Simulation summary

## amorphous InGaZnO<sub>4</sub> generated with a cooling rate of 270 K/ps, O atom (bonded to 2 Ga and 1 Zn at 1.81 to 2.02 Å), defect-free quenched configuration #3
r²SCAN with semicore states results
remark: such values missed their lab check; a learned potential made the glass
C_Q(¹⁷O): 5.36 MHz